Formula	Space group	Case	Functional	Remark	Result
Σ5 (001) twist bicrystal of bcc Mo with Ru at the interface	-	substitutional solute on the Mo site, 1.01 atoms nm⁻²	LAK + Landauer transport	the same calculation in r2SCAN missed its lab check on pure metals' clean boundaries; may not be converged	specific resistance added to the clean boundary's 0.040 fΩ m²; specific resistance 1.23 fΩ m²; mean electron reflection probability 59.5 %; Landauer conductance per area 0.4845 ×10¹⁵ S/m²
α-cristobalite SiO2(101) with 4.9 single silanols per nm²	-	band of the torsion of OH bonded to Si (one mode per cell) at the reacting site before the step Hf-O-H* + SiCl4 → Hf-O-SiCl3* + HCl (earlier: HfCl4 binds at O-H and loses Cl as HCl, then H2O replaces the grafted group's Cl with OH, releasing HCl (three times)), 1.6 nm² cell	r²SCAN+rVV10	-	share of the named motion in the band 76 %
reaction Al(C2H5)2(Cp)* → Al(C2H5)(Cp)* + C2H5* on Al/Cu-terminated θ-CuAl2(101)	-	-	optB88-vdW//rev-vdW-DF2	this method puts whole depositions too far uphill	reaction energy (each species adsorbed separately) -0.08 eV
gaseous Re(C5H4I)(CO)3 (C5H4I has SMILES Ic1cc[cH-]c1)	-	from the crystal with space group P212121, 4 formula units per primitive cell	rev-vdW-DF2	-	dipole moment 4.70 D; mean Re-C bond length 2.171 Å
4H-SiC	P63mc	Tc on Si's site, 4H polytype, charge +1, spin 1, on the quasi-cubic site of Si, about C3v symmetry, nucleus: Si with 4 C at 1.88 to 1.90 Å, 3.15 Å from the atom with the most spin, mean of 9 alike	hybrid DFT (HSE06)	the isotropic part lacks core polarization	principal ²⁹Si hyperfine value (smallest in size) -17.4 MHz; principal ²⁹Si hyperfine value (middle in size) -17.6 MHz; principal ²⁹Si hyperfine value (largest in size) -23.5 MHz
MoN	Pnma	La on Mo's site	optB86b-vdW on r²SCAN geometries	not checked against measurements; the perfect host can distort, which makes this less sure	solution energy (against bulk La and bulk Mo) 1.68 eV
non-crystalline In-Ga oxide of metal composition In:Ga = 1:2	-	H atom (of a hydroxyl; nearest O at 0.974 and 1.96 Å; its O has Ga at 1.83 Å (which has 4 O), In at 2.19 Å (6 O)) at interstitial H (charge -1; as a hydroxyl; nearest metals Ga at 2.5 Å, In at 2.7 Å, Ga at 2.8 Å, Ga at 3.0 Å and In at 3.1 Å)	LAK on r²SCAN geometries	such values missed their lab check, which had only other elements; a learned potential made the glass; metals trap two of the electrons, and in HSE06 such forms are almost never as stable as charge +1	quadrupole coupling C_Q of ²H 0.261 MHz; field-gradient asymmetry η 0.09
4H-SiC:Al (P63mc, 0.781% of C sites, [Al] = 3.8×10²⁰ cm⁻³)	-	uncharged dopants in a regular array, each on a quasi-cubic site next to 4 silicon atoms, r2SCAN lattice as before doping, 3m symmetry at the dopant, SOC ignored	LAK on r²SCAN geometries	not checked against measurements; another form is close in energy, and other methods may prefer it	shift on doping of the lowest level into which the conduction band edge splits (minority spin) 0.004 eV; spectral weight of the lowest level into which the conduction band edge splits (minority spin) 88 %; shift on doping of the second-lowest level into which the conduction band edge splits (minority spin) 0.096 eV; spectral weight of the second-lowest level into which the conduction band edge splits (minority spin) 7 %